DFT results

With PET-OMAD-S (machine-learned potential), we obtain for AsB₂Sb (space group P4̄m2, No. 115) an incompressibility of 114 GPa.
Calculations on cuprous nitrate (space group R3̄c, No. 167) with vdW-DF2 yield an incompressibility of 61 GPa.
With rVV10, we obtain for Mo₃ReS₄Se₂Te₂ (space group P3m1, No. 156) an incompressibility of 51 GPa.
With GGA-PBEsol, we obtain for MoReSi (space group P6̄2m, No. 189) an incompressibility of 290 GPa.
With HSE06+D3(BJ), we obtain for Sn₂Te₆Ti (space group P3̄1m, No. 162) an incompressibility of 45 GPa.
With GGA-PBEsol, we obtain for AlGa₂N₄Sc (space group R3̄m, No. 166) an incompressibility of 232 GPa.
With MACE-MPA-0 (machine-learned potential), we obtain for Br₆Ca₂InNa (space group R3, No. 146) an incompressibility of 20 GPa.
Calculations on MgS₃Te₃Zn₅ (space group P3m1, No. 156) with GGA-PBEsol yield an incompressibility of 56 GPa.
Calculations on As₂SeTh₂ (space group P3̄m1, No. 164) with GGA-PBEsol yield an incompressibility of 87 GPa.
With HSE, we obtain for BaScAu2 (space group P4/mmm) an incompressibility of 58 GPa.
Calculations on MgHg3ZnTe5 (space group R3m) with PET-OMAD-S (machine-learned potential) yield an incompressibility of 41 GPa.
With PET-MAD-S 1.6 (machine-learned potential), we obtain for Cu₂HgSSe₃Sn (space group Cm, No. 8) an incompressibility of 60 GPa.
With GGA-PBEsol, we obtain for C₅Si₂TiV₂ (space group P3m1, No. 156) an incompressibility of 207 GPa.
Calculations on Sr2ZnCdO2S2 (space group Cm) with GGA-PBEsol yield an incompressibility of 64 GPa.
With GGA-PBEsol, we obtain for AsIn₅P₃Sb (space group Cm, No. 8) an incompressibility of 58 GPa.
With GGA-PBEsol, we obtain for AuHNaPS₄ (space group P1, No. 1) an incompressibility of 10 GPa.